Computed values

Q: What does B2GP-PLYP-D3(BJ)//ωB97X-D3(BJ) give for the gas-phase dissociative ionization e⁻ + ZnEt(CF3) → Zn(CF3) + C2H5⁺ + 2 e⁻ (remark: not checked against measurements)?
A: The thermochemical onset at 0 K is 10.94 eV.

Q: What does r²SCAN+rVV10 give for the reaction SiMe3(NMe2) → SiC5H15N(H)* (in which the surface's O-H bond parts, with what it took from the surface in brackets; SiMe3(NMe2) = (dimethylamino)trimethylsilane) on a-TiO2 with a surface OH coverage of 4.1 per nm² (1.46 nm² supercell) (remark: one patch of a glass that a learned potential made)?
A: The r(N–H) for the bond formed, product structure is 1.04 Å.

Q: What does r²SCAN with semicore states give for an In atom (bonded to 6 O at 2.10 to 2.35 Å) in amorphous In-Ga-Zn oxide (In:Ga:Zn = 4:1:1) (defect-free, quenched sample 3) (remark: such values missed their lab check, which had only other elements; a learned potential made the glass)?
A: The nuclear quadrupole interaction constant C_Q(¹¹⁵In) is 177 MHz.

Task: estimate the HSE06 on r²SCAN geometries result for an In atom (bonded to 5 O; 2.98 Å from the defect) at interstitial H (charge -1; as a hydroxyl; nearest metals In at 2.4 Å, In at 2.7 Å, In at 2.7 Å, In at 2.8 Å and In at 3.0 Å) in amorphous In-Ga mixed oxide with a molar In-to-Ga ratio of 1:2 (remark: such values missed their lab check, which had only other elements; a learned potential made the glass; it may ionize in a larger cell; metals trap two of the electrons, and in HSE06 such forms are almost never as stable as charge +1; includes a lasting rearrangement of the glass).
Answer: nuclear quadrupole interaction constant C_Q(¹¹⁵In) -166 MHz

Task: estimate the rev-vdW-DF2 result for the SiCl2F2* → SiCl2F* + F* step on the Si-terminated RhSi(011) slab (MnP prototype, axes b < a < c) (remark: not checked against measurements).
Answer: reaction energy E_rxn, non-interacting separate adsorbates -1.10 eV

Q: What does HSE06 on r²SCAN geometries give for an In atom (bonded to 6 O at 2.07 to 2.42 Å) in a-InGaZnO4 model prepared by cooling at 270 K/ps (quenched sample no. 3, free of defects) (remark: such values missed their lab check, which had only other elements; a learned potential made the glass)?
A: The nuclear quadrupole interaction constant C_Q(¹¹⁵In) is 238 MHz.

Task: estimate the r²SCAN result for diffusion of the In_Cu-V_Cu complex in fcc copper (path: the lowest for long-range travel) (remark: the same calculation in PBEsol missed its lab check).
Answer: minimum eigenvalue of ΔPij = Pij(saddle) − ⟨Pij(ground state)⟩, averaged over orientations, P being the elastic dipole tensor (positive for expansion) -1.1 eV, intermediate principal value of the saddle-point elastic dipole tensor relative to the orientation-averaged ground state (positive = expansive) 0.8 eV and maximum eigenvalue of the elastic dipole difference P_saddle − ⟨Pgs⟩, with ⟨ ⟩ the average over orientations (positive = expansive) 6.0 eV

Q: What does HSE06 at r²SCAN's lattice give for the H–Sr complex (H_i–Sr_Hf) in monoclinic hafnia (charge -1, C1 symmetry, local vibrational mode: the 2nd highest of 2, a bend or wag of H across its bond to O)?
A: The ω_harm is 904 1/cm.